First-principles data

| compound | symmetry | system | functional | result |
|---|---|---|---|---|
| CaCu2Zn9 | P6/mmm | - | DFT-LDA | average DOS within approximately ±0.4 eV of the Fermi level 0.265 states/eV per atom |
| hexagonal iron boride (Fe<sub>7</sub>B<sub>3</sub>) | P6<sub>3</sub>mc, No. 186 | S replacing B, 1 out of 12 | r2SCAN meta-GGA | average DOS within approximately ±0.4 eV of the Fermi level 0.535 states/eV per atom; DOS spin polarization near E<sub>F</sub> -38.18 %; total spin magnetic moment of the cell 60.24 Bohr magnetons; highest spin moment of any atom 2.432 Bohr magnetons |
| MgNiSi | P4/nmm | - | DFT-LDA | average DOS within approximately ±0.4 eV of the Fermi level 0.503 states/eV per atom |
| Pd8Zn2As | Immm | - | SG4 | average DOS within approximately ±0.4 eV of the Fermi level 0.505 states/eV per atom |
| rhombohedral Y<sub>3</sub>Tl intermetallic | R-3m, No. 166 | Sn replacing Tl, doped at 1 in 9, biaxially strained by +0.75% in the (111) plane | DFT (PBEsol) | average DOS within approximately ±0.4 eV of the Fermi level 1.227 states/eV per atom |
| tetragonal Hf<sub>2</sub>TiPt<sub>9</sub> intermetallic | P4/mmm, No. 123 | neutral Pt-on-Hf antisite defect, calculated in a cell of 48 atoms | optPBE-vdW | average DOS within approximately ±0.4 eV of the Fermi level 0.432 states/eV per atom |
| Ni4InSn6 | I-42m | - | r2SCAN meta-GGA | average DOS within approximately ±0.4 eV of the Fermi level 0.490 states/eV per atom |
| monoclinic Ti<sub>3</sub>Zr<sub>2</sub>C<sub>2</sub>N<sub>3</sub> | C2/m, No. 12 | Hf replacing Zr, doped with 25% hafnium | vdW-DF-C09 | average DOS within approximately ±0.4 eV of the Fermi level 0.320 states/eV per atom |
| trigonal niobium sulfide (NbS) | P3m1, No. 156 | Sn replacing Nb, 1 out of 18 | DFT (PBEsol) | average DOS within approximately ±0.4 eV of the Fermi level 0.605 states/eV per atom |
| parkerite-type Ni<sub>3</sub>Bi<sub>2</sub>Se<sub>2</sub> | - | Al replacing Ni (site 1 of 3), 1 out of 12 | HSE06 hybrid DFT | average DOS within approximately ±0.4 eV of the Fermi level 0.258 states/eV per atom |
| trigonal Nb<sub>3</sub>W<sub>2</sub>Mo<sub>4</sub> intermetallic | P-3m1, No. 164 | - | r2SCAN+SOC | average DOS within approximately ±0.4 eV of the Fermi level 0.499 states/eV per atom |
| Pt | - | substitutional Pb, 1 out of 27 | mBEEF | average DOS within approximately ±0.4 eV of the Fermi level 1.271 states/eV per atom |